[DFT-PBEsol] Zr8CO3 in C2/m, neutral C interstitial, 36-atom cell: DOS within ~0.4 eV of EF = 0.568 states/eV per atom
[r2SCAN+SOC] La2PdZnAs2O2 in P-4m2, neutral palladium-on-arsenic antisite, cell size N_atoms = 32: DOS within ~0.4 eV of EF = 0.357 states/eV per atom
[DFT (r2SCAN)] Cd4SnS4Se in Cm (remark: doubtful: the average over energy may be far from the value at the Fermi level itself, and can even change the other way): DOS within ~0.4 eV of EF = 0.074 states/eV per atom
[DFT (LDA)] In4NP2As in Pmm2, neutral H interstitial, 32-atom cell: DOS within ~0.4 eV of EF = 0.126 states/eV per atom
[DFT (r2SCAN)] TaSi2 in P3212, lead atom occupying a silicon lattice site, substitution level 1/18: DOS within ~0.4 eV of EF = 0.284 states/eV per atom
[mBEEF] PtTe in R-3m, selenium atom occupying a platinum lattice site, substitution level 1/14: DOS within ~0.4 eV of EF = 0.451 states/eV per atom
[DFT (LDA)] Cu2Cr3SbS8 in R-3m, Fe substituting for Cu, 1 in 4: DOS within ~0.4 eV of EF = 0.473 states/eV per atom, degree of spin polarisation around EF = 17.16 %, net μ_spin per cell = 19.64 μ_B, largest atomic spin magnetic moment = 2.806 μ_B
[DFT (r2SCAN)] SrRu2SiP in I4mm, neutral phosphorus-on-ruthenium antisite, cell size N_atoms = 25: DOS within ~0.4 eV of EF = 0.402 states/eV per atom
[DFT-PBEsol] Li3SrTa4O12 in Im-3, copper atom occupying a lithium lattice site, substitution level 1/6: DOS within ~0.4 eV of EF = 0.141 states/eV per atom
[AM05] La2RhCo3As4 in C222: DOS within ~0.4 eV of EF = 0.660 states/eV per atom, degree of spin polarisation around EF = 0.92 %, largest atomic spin magnetic moment = 0.863 μ_B
[DFT (LDA)] Ni2PbPtO6 in R3: DOS within ~0.4 eV of EF = 0.450 states/eV per atom, degree of spin polarisation around EF = -25.67 %, largest atomic spin magnetic moment = 1.100 μ_B
[AM05] RuNiSi in P3m1: DOS within ~0.4 eV of EF = 0.615 states/eV per atom
[DFT-PBEsol] Ru2InPb3 in Fmmm: DOS within ~0.4 eV of EF = 0.833 states/eV per atom, largest normal-mode wavenumber at the simulation cell's Brillouin-zone center = 191.5 cm-1
[r2SCAN+SOC] CaY3Si8 in P-4m2, neutral silicon vacancy (site 2 of 4), cell size N_atoms = 48: DOS within ~0.4 eV of EF = 0.321 states/eV per atom
[optPBE-vdW] AgCuS6 in P-1, neutral sulfur vacancy (next to 2 Cu and 1 S), cell size N_atoms = 32: DOS within ~0.4 eV of EF = 0.325 states/eV per atom
[r2SCAN+rVV10] TaW3S3Se5 in P1, rhenium atom occupying a tungsten lattice site (next to 1 S and 5 Se), substitution level 1/6: DOS within ~0.4 eV of EF = 0.277 states/eV per atom